Simulation summary

SrRuTeO6 [P312], neutral O vacancy, 27-atom cell by HSE06 -> mean radial shift ⟨Δr⟩ of the defect's first neighbours (negative if inward) -0.054 Å, maximum atomic displacement in the host lattice 0.213 Å
Al2S2Se [C2/m, No. 12] by HSE12s -> calculated bandgap 2.8 eV
magnesium zinc oxide (Mg3Zn4O7) [C2, No. 5], neutral native O interstitial, supercell size: 28 atoms, reference: pure elements by MACE-MPA-0+D3(BJ) (machine-learned potential) -> E_f 1.3 eV
magnesium nickel oxide (Mg4NiO5) [C2/m, No. 12] by rigid-ion Morse (force field) -> bulk modulus K 173 GPa
Ba2AgSbO6 (100) [I4/m, No. 87], d_slab = 8.4 Å by r2SCAN -> calculated bandgap 0.3 eV
HfGeO4 [I41/amd], (100) surface, 10.0 Å film by HSE12s -> calculated bandgap 5.5 eV
ordered NbWS3.5Te0.5 [Cm, No. 8], Bi substituting for Nb (6-fold site), site fraction 1/8 by rVV10 (remark: doubtful: it relaxed to a cell whose proportions differ from the given one's by over 8%) -> density of states within about 0.4 eV of the Fermi energy 0.425 states/eV per atom
Mg2TiAu3 [P4/mmm], (101) surface, 12.1 Å film by HSE06 -> net spin moment 0.2 μB/atom
beta-ZnMoO4, W substituting for Zn, site fraction 1/4 by r2SCAN -> cell parameter a 4.670 Å, length of lattice vector b 5.647 Å, c 4.971 Å, mean dopant–neighbour distance over the 6 closest atoms 1.921 Å, relative variation of the volume per atom 0.142 %
lanthanum zinc germanide (La2ZnGe) [Fm-3m, No. 225], neutral La vacancy, supercell size: 32 atoms, reference: pure elements by HSE06 (remark: doubtful: it includes the strain energy of another functional's geometry) -> E_f 1.6 eV
ordered In0.5Al0.5P0.5As0.5 [Cm, No. 8], neutral In antisite on the Al site (next to 1 As and 3 P), simulation box of 36 atoms by r2SCAN+D4 -> calculated largest energy gap near the Fermi level 1.551 eV, calculated E_gap (HOMO-LUMO) 1.551 eV
Hf3NbN4 [R-3m], (11-20) surface, 4.7 Å film by r2SCAN -> density of states within about 0.2 eV of the Fermi energy 0.696 states/eV per atom